- ordered InSe0.5S0.5 (P3m1): HSE06+D3 volume 28.5 Å³/atom
- LiRhSe2 (R-3m): PET-OMAD-S (machine-learned potential) lowest optical phonon at the zone centre (negative if imaginary) 152.0 cm⁻¹
- BaBi2O4 (Cmcm): DFT-PBEsol lowest optical phonon at the zone centre (negative if imaginary) -93.43 cm⁻¹, mean electronic relative permittivity 7.255, long-wavelength refractive index (mean over directions) 2.693
- BaCaAs2 (P-6m2), +2% uniaxial strain along [1-100]: DFT-r2SCAN (remark: without LO-TO splitting) highest zone-center phonon frequency 228 cm-1
- As4SeS3Br4 (Cm): DFT (LDA) hole mass (harmonic mean over directions) 1.110 m_e
- Ge2N2O (Cmc21), +1% axial strain in the [010] direction: HISS calculated band gap 5.41 eV
- Sn4CdTe5 (I4/m): DFT-PBEsol (remark: without LO-TO splitting) highest zone-center phonon frequency 110 cm-1
- Zr4Fe2Pd2Bi3Sb (C2): PET-OMat-S (machine-learned potential) bulk modulus 118 GPa
- Au3SbSe4 (I-42m): LAK (remark: doubtful: it includes the strain energy of another functional's geometry) formation energy 0.00 eV/atom
- ordered Mg0.5Cd0.5O (R-3m), +2.4% isotropic strain within the (0001) plane: PBEsol+D3(BJ) volume 11.2 Å³/atom
- VMoN (P4/nmm): DFT-HSE06 (remark: without LO-TO splitting) highest zone-center phonon frequency 655 cm-1
- YAlN2 (P3m1): DFT-r2SCAN volume 14.2 Å³/atom